Computed values

| compound | symmetry | functional | result |
|---|---|---|---|
| Fe<sub>12</sub>HgO<sub>13</sub>Cl<sub>12</sub> | P2<sub>1</sub>/m | r2SCAN+U+rVV10 | crystallographic density D<sub>x</sub> 3.51 g/cm^3; energy relative to competing phases 36 meV atom⁻¹ |
| AgInSn2S6 | C2/m | DFT-PBEsol | crystallographic density D<sub>x</sub> 4.81 g/cm^3 |
| LiC<sub>2</sub> | P6/mmm | DFT-PBE | crystallographic density D<sub>x</sub> 2.53 g/cm^3; energy relative to competing phases 188 meV atom⁻¹; cohesive energy per atom 5.59 eV/atom; density of states at the Fermi level 0.08 per eV per atom |
| TlHfSeS | P3m1 | r2SCAN+rVV10 | crystallographic density D<sub>x</sub> 8.02 g/cm^3; cohesive energy per atom 4.93 eV/atom; density of states at the Fermi level 0.49 per eV per atom |
| Rh<sub>3</sub>Tc<sub>3</sub>NaP<sub>4</sub> | P-6m2 | DFT-PBEsol | crystallographic density D<sub>x</sub> 8.22 g/cm^3; density of states at the Fermi level 0.45 per eV per atom |
| NaTaN2 | R-3m | DFT (r2SCAN) | crystallographic density D<sub>x</sub> 8.10 g/cm^3; cohesive energy per atom 5.77 eV/atom |
| SrGeTeO<sub>6</sub> | P312 | DFT (r2SCAN) | crystallographic density D<sub>x</sub> 5.25 g/cm^3; energy relative to competing phases -58 meV atom⁻¹; cohesive energy per atom 4.75 eV/atom |
| ThUAl6 | Fm-3m | DFT-PBE | crystallographic density D<sub>x</sub> 6.36 g/cm^3; energy relative to competing phases 60 meV atom⁻¹; cohesive energy per atom 4.36 eV/atom; density of states at the Fermi level 0.78 per eV per atom |
| Rb2Cu9S6 | C2 | DFT (r2SCAN) | crystallographic density D<sub>x</sub> 5.21 g/cm^3; energy relative to competing phases 49 meV atom⁻¹; cohesive energy per atom 3.65 eV/atom; density of states at the Fermi level 0.39 per eV per atom |
| GaAlS3 | R-3m | r2SCAN+D4 | crystallographic density D<sub>x</sub> 3.21 g/cm^3; energy relative to competing phases 27 meV atom⁻¹ |
| CsS<sub>2</sub> | Cm | r2SCAN+rVV10 | crystallographic density D<sub>x</sub> 3.29 g/cm^3; cohesive energy per atom 3.15 eV/atom |
| TaNaTe<sub>2</sub> | P6<sub>3</sub>/mmc | DFT (r2SCAN) | crystallographic density D<sub>x</sub> 7.55 g/cm^3; energy relative to competing phases 58 meV atom⁻¹; cohesive energy per atom 4.02 eV/atom |